First-principles data

a-ZrO2/a-Al2O3 stack, mean line of the regular Zr atoms inside the amorphous ZrO2 in a stack by PBEsol on HSE06 geometries (remark: one small model of the interface) → 1σ site-to-site variation in initial-state ΔBE(Zr 3d) 0.17 eV